First-principles data

Ba5CuZn4 (space group P4/mmm) | DFT (r2SCAN) | density of states within about 0.2 eV of the Fermi energy 0.875 states/eV per atom | Hill shear modulus 13.34 GPa | VRH-averaged elastic modulus E 33.58 GPa | c11 37.16 GPa | c12 15.63 GPa | c13 16.34 GPa
1T-MoS2 (space group P-3m1) | v2-sregTM | density of states within about 0.2 eV of the Fermi energy 0.424 states/eV per atom | Fermi velocity averaged over the Fermi surface 3.833 10⁵ m/s
CaMoO4 (space group I4_1/a), at 16 GPa | DFT (r2SCAN) | me* 3.48 m0
K2MgCl2I2 (space group I4/mmm) | GW (G0W0@PBEsol) | energy at which optical absorption first reaches 10 per micrometre 7.126 eV | 589 nm reflectivity 6.886 % | n(589 nm) 1.712 | k at 589 nm 0.000 | n(193 nm) 2.084 | k at 193 nm 0.079
Ti2NbSb (space group Ama2), -0.75% biaxial strain in the (001) plane | PET-OMat-S (machine-learned potential) | cell volume per atom 18 Å3/atom
Al3PAs2 (space group I-4m2) | DFT (r2SCAN) | cell volume per atom 22 Å3/atom
GaSb (space group Pa-3), -1.6% biaxial strain in the (111) plane | MS1 | density of states within about 0.4 eV of the Fermi energy 0.182 states/eV per atom
Hf4MnFe3 (space group P4/mmm) | DFT (PBEsol) | formation energy from the elements -0.3 eV/atom